Simulation summary

Co₅GeSi₄ (110) (P4/m), film 9.1 angstroms in thickness
functional: PET-OMat-S (machine-learned potential)
E_surf: 1.26 J m⁻²

Pb2O3 (P21/c), (001) surface, 14.4 Å film
functional: hybrid DFT (HSE06)
E_surf: 0.62 J m⁻²

W-Ag compound WAg (Cmme), (100)-oriented surface, film 7.9 angstroms in thickness
functional: DFT (LDA)
remark: doubtful: it includes the strain energy of another functional's geometry
E_surf: 2.10 J m⁻²

CrTi2MoN4 (P3m1), (11-20) surface, 7.0 Å film
functional: MACE-MPA-0 (machine-learned potential)
E_surf: 2.00 J m⁻²

Mg-Ag-Zn compound Mg₃Ag₃Zn₂ (Immm), (100)-oriented surface, film 8.3 angstroms in thickness
functional: DFT (PBEsol)
E_surf: 1.11 J m⁻²

Sc-Pt-Sn compound Sc₂Pt₃Sn (P3̄m1), (101̄0)-oriented surface, film 11.9 angstroms in thickness
functional: DFT (r2SCAN)
E_surf: 1.20 J m⁻²

Pt-Au-Zn compound Pt₂AuZn₃ (P4/mmm), (110)-oriented surface, film 4.0 angstroms in thickness
functional: PET-OMat-S (machine-learned potential)
E_surf: 1.21 J m⁻²

Ba-Ag-Bi compound BaAgBi (P4/nmm), (100)-oriented surface, film 7.5 angstroms in thickness
functional: SevenNet-0 (machine-learned potential)
E_surf: 0.32 J m⁻²

Nb-Rh-Au compound NbRhAu (I4mm), (110)-oriented surface, film 4.7 angstroms in thickness
functional: DFT (LDA)
remark: doubtful: it includes the strain energy of another functional's geometry
E_surf: 1.85 J m⁻²

Ta5Mo2 (I4/mmm), (100) surface, 4.8 Å film
functional: r2SCAN+SOC
remark: doubtful: it includes the strain energy of another functional's geometry
E_surf: 3.09 J m⁻²

Ti-W compound Ti₄W (P2₁/m), (010)-oriented surface, film 9.1 angstroms in thickness
functional: r2SCAN+SOC
remark: doubtful: it includes the strain energy of another functional's geometry
E_surf: 2.13 J m⁻²

Cd5S2Se2Te (Cm), (010) surface, 8.6 Å film
functional: r2SCAN+SOC
remark: doubtful: it includes the strain energy of another functional's geometry
E_surf: 0.35 J m⁻²

IrAuSn4 (P4/mmm), (101) surface, 11.3 Å film
functional: PET-OMat-S (machine-learned potential)
E_surf: 0.44 J m⁻²

V-Mo compound V₃Mo (Cmcm), (010)-oriented surface, film 12.6 angstroms in thickness
functional: r2SCAN+SOC
E_surf: 2.77 J m⁻²

V-Mo compound V₆Mo (R3̄), (112̄0)-oriented surface, film 11.1 angstroms in thickness
functional: hybrid DFT (HSE06)
remark: doubtful: it includes the strain energy of another functional's geometry
E_surf: 3.11 J m⁻²

Ti5TaRu6 (Immm), (001) surface, 6.5 Å film
functional: DFT (PBEsol)
E_surf: 2.79 J m⁻²

Mg-Sc-Pt compound MgSc₅Pt₄ (P4/mmm), (110)-oriented surface, film 9.4 angstroms in thickness
functional: PET-MAD-S 1.6 (machine-learned potential)
E_surf: 1.16 J m⁻²

Rh2Si (Pnma), (100) surface, 10.7 Å film
functional: HSEsol
remark: doubtful: it includes the strain energy of another functional's geometry
E_surf: 2.68 J m⁻²

Mg4AgGa5 (P4/mmm), (101) surface, 8.9 Å film
functional: DFT (r2SCAN)
remark: doubtful: the cells may differ in a second way, such as a distortion that only some of them made, so their differences needn't come from the stated change
E_surf: 0.77 J m⁻²

LaSnSe (lanthanum tin selenide) (I4/mmm), (100)-oriented surface, film 4.2 angstroms in thickness
functional: r2SCAN+SOC
remark: doubtful: it includes the strain energy of another functional's geometry
E_surf: 0.69 J m⁻²

Rh-Co-Ga compound RhCo₄Ga₅ (P4/mmm), (110)-oriented surface, film 4.1 angstroms in thickness
functional: hybrid DFT (HSE06)
remark: doubtful: it includes the strain energy of another functional's geometry
E_surf: 1.08 J m⁻²

Cr-Al compound CrAl₃ (P6₃/mmc), (0001)-oriented surface, film 9.1 angstroms in thickness
functional: PBEsol+SOC
E_surf: 1.16 J m⁻²

LaLuO₃ (lanthanum lutetium oxide) (P6₃/mmc), (112̄0)-oriented surface, film 5.7 angstroms in thickness
functional: hybrid DFT (HSE06)
E_surf: 1.16 J m⁻²

Ta-Mn compound Ta₄Mn (I4/m), (110)-oriented surface, film 10.2 angstroms in thickness
functional: hybrid DFT (HSE06)
remark: doubtful: it includes the strain energy of another functional's geometry
E_surf: 2.94 J m⁻²

1T-PdSe2 (P-3m1), (11-20) surface, 9.4 Å film
functional: DFT (PBEsol)
E_surf: 0.81 J m⁻²

Y-Al compound Y₃Al (Pm3̄m), (111)-oriented surface, film 10.9 angstroms in thickness
functional: DFT (LDA)
remark: doubtful: it includes the strain energy of another functional's geometry
E_surf: 1.18 J m⁻²

Co-Pt-Ni compound Co₂PtNi₂ (R3̄m), (101̄1)-oriented surface, film 6.7 angstroms in thickness
functional: DFT (r2SCAN)
E_surf: 2.13 J m⁻²

Zr-Cd compound ZrCd (P4/nmm), (101)-oriented surface, film 8.7 angstroms in thickness
functional: DFT (LDA)
remark: doubtful: it includes the strain energy of another functional's geometry
E_surf: 1.60 J m⁻²

Y-Co-Pd compound Y₄CoPd (C2/c), (001)-oriented surface, film 5.1 angstroms in thickness
functional: DFT (LDA)
remark: doubtful: it includes the strain energy of another functional's geometry
E_surf: 1.24 J m⁻²

Ti-Zn-Al compound Ti₂ZnAl (P4/mmm), (110)-oriented surface, film 5.9 angstroms in thickness
functional: DFT (r2SCAN)
E_surf: 1.85 J m⁻²

Ir-In compound IrIn₃ (Pnma), (010)-oriented surface, film 4.2 angstroms in thickness
functional: DFT (PBEsol)
E_surf: 1.07 J m⁻²

CdHg₄SeTe₄ (010) (Imm2), film 6.8 angstroms in thickness
functional: DFT (r2SCAN)
E_surf: 0.20 J m⁻²